First-principles data

formula & symmetry & case & theory & remark & result & experimental value \\
\hline
cubic HgCsBr$_{3}$ & Pm$\bar{3}$m, no. 221 & - & GGA-PBEsol & - & lattice parameter a 5.546 Å; ρ$_{calc}$ 5.579 g/cm^3; average nearest-neighbor distance 3.003 Å; mean Hg–neighbor distance (6 nearest neighbors) 2.773 Å & a = 5.78 Å (perovskite, cubic perovskite cell) \\
tetragonal tin difluoride & P4$_{1}$2$_{1}$2, no. 92 & substitutional In impurity at the Sn site (InSn), on 1 of 8 sublattice sites & GGA-PBE & - & total spin magnetic moment of the cell 1 Bohr magnetons; maximum local spin moment 0.429 Bohr magnetons & - \\
cubic trilithium bismuthide & - & neutral Li vacancy (VLi) (next to 4 Bi and 4 Li), 32-atom host supercell & PBEsol0 & - & calculated largest eigenvalue gap in the neighborhood of the Fermi level 0.866 eV; calculated HOMO-LUMO gap 0.000 eV & undoped Li3Bi (Fm-3m): band gap = 0.7 eV (thermal gap) \\
diamond (carbon) & - & (110) face, 3.8 Å thick hydrogen-passivated film & LDA & - & electron affinity 1.27 eV & - \\
monoclinic In$_{2}$Al$_{2}$BP$_{5}$ & Cm, no. 8 & - & SevenNet-0 (machine-learned potential) & - & incompressibility 82 GPa & - \\
orthorhombic PdPtGeSi (010) & Pmc2$_{1}$, no. 26 & 6.1-Å-thick slab & PET-OMAD-S (machine-learned potential) & - & surface formation energy 1.68 J m⁻² & - \\
orthorhombic Zn$_{2}$SrSi$_{2}$ (010) & Imm2, no. 44 & 6.6-Å-thick slab & GGA-PBE & doubtful & D(E) averaged from about 0.2 eV below to about 0.2 eV above E$_{F}$ 0.480 states/eV per atom & - \\
orthorhombic ordered Nb$_{0.5}$Ta$_{0.5}$Si & Pmm2, no. 25 & substitutional As impurity at the Si site (AsSi) (next to 2 Nb, 6 Si and 4 Ta), 25% As-doped & LAK & - & D(E) averaged from about 0.4 eV below to about 0.4 eV above E$_{F}$ 0.462 states/eV per atom & - \\
TaWMo2P4 & Pmm2 & - & TPSS & - & D(E) averaged from about 0.4 eV below to about 0.4 eV above E$_{F}$ 0.378 states/eV per atom & - \\
PtSSe & - & As substituting for S in a sheet, 12.5% As & GGA-PBEsol & - & thickness d from the bottommost to the topmost atom 2.702 Å; average distance from the dopant site to its 3 nearest neighbors 2.445 Å; per-atom area change ΔA/A$_{0}$ 1.424 % & - \\
monoclinic ordered Ge$_{0.5}$Si$_{0.5}$O$_{2}$ (001) & P2$_{1}$/c, no. 14 & 9.4-Å-thick slab & r²SCAN & - & electron affinity 3.93 eV & - \\
tetragonal Y$_{2}$PCl$_{3}$ & P4/mmm, no. 123 & neutral P self-interstitial (P$_{\mathrm{i}}$), 24-atom host supercell & r²SCAN & - & largest host-atom relaxation distance 0.248 Å & - \\
6H-ZnS & P63mc & - & PBE0@PBE & - & calculated largest eigenvalue gap in the neighborhood of the Fermi level 4.204 eV; calculated HOMO-LUMO gap 4.204 eV & band gap = 3.84 eV (6H) \\
FeCoSi4 & R-3m & - & LDA & - & D(E) averaged from about 0.4 eV below to about 0.4 eV above E$_{F}$ 0.581 states/eV per atom & - \\
orthorhombic CdPdCa$_{2}$ & Amm2, no. 38 & - & PET-OMat-S (machine-learned potential) & - & V/N 27.0 A^3/atom & - \\
rhombohedral In$_{2}$NAs (11$\bar{2}$0) & R3m, no. 160 & 3.9-Å-thick slab & LDA & - & calculated bandgap energy 1.30 eV & - \\